Calculated properties

At the DFT (r2SCAN) level, ordered RhGa0.8Al0.2 [P4/mmm, #123] shows a mean interband ε2 from 800 to 2500 nm of 19.
At the DFT (r2SCAN) level, ZrV2B4 [Immm] shows a mean interband ε2 from 800 to 2500 nm of 42.
At the DFT (r2SCAN) level, Cr2DySi2 [I4/mmm, #139] shows a mean interband ε2 from 800 to 2500 nm of 19.
At the DFT (r2SCAN) level, Zn2VTi5 [I4/mmm, #139] shows a mean interband ε2 from 800 to 2500 nm of 34.
According to DFT (r2SCAN), Pd14ZrSc [P4/mmm, #123] has a mean interband ε2 from 800 to 2500 nm of 43.
At the DFT (r2SCAN) level, Au2MgY [P4/mmm, #123] shows a mean interband ε2 from 800 to 2500 nm of 32.
At the DFT (r2SCAN) level, Ti4NbIr5 [P4/mmm] shows a mean interband ε2 from 800 to 2500 nm of 29.
At the DFT (r2SCAN) level, Al3CoHf3Si2 [P-62m, #189] shows a mean interband ε2 from 800 to 2500 nm of 29.
At the DFT (r2SCAN) level, Au4MnTi [P4/mmm, #123] shows a mean interband ε2 from 800 to 2500 nm of 28.
At the DFT (r2SCAN) level, AlTi2ScC [P4/mmm, #123] shows a mean interband ε2 from 800 to 2500 nm of 9.7.
According to DFT (r2SCAN), Ir4Mg3Si [I4/mmm, #139] has a mean interband ε2 from 800 to 2500 nm of 8.5.
At the DFT (r2SCAN) level, Al5IrZr [P4/mmm, #123] shows a mean interband ε2 from 800 to 2500 nm of 20.